Simulation summary

| crystal | case | method | remark | result |
|---|---|---|---|---|
| freestanding (101)-oriented tetragonal HfO2 (P42/nmc) thin film with a thickness of 5 cation layers | H2O adsorbed on both surfaces at 3 per 45 Å² each, indexed to lattice parameters 3.6, 3.6 and 5.2 Å | one-shot HSE06 on r²SCAN+rVV10 orbitals and geometries | this method missed its lab check; it may have no barrier to the lower form; sensitive to the arrangement of H; only metastable; the k-mesh can miss a band edge | ionisation potential from the bulk valence band maximum averaged over the two faces 7.13 eV |
| freestanding (100)-oriented tetragonal Hf0.5Zr0.5O2 (P42/nmc) thin film with a thickness of 8 cation layers | indexed using lattice parameters 3.6, 3.6 and 5.2 Å, Hf planes alternating with Zr planes, 3 O-to-NH exchange(s) per 37 Å² on each of the two surfaces | one-shot HSE06 on r²SCAN+rVV10 orbitals and geometries | not checked against measurements; it may have no barrier to the lower form; sensitive to the arrangement of H; only metastable; the k-mesh can miss a band edge | mean IE of the two faces 5.34 eV; χ (mean of both faces) 0.77 eV; calculated bandgap (counting any surface states) 4.57 eV |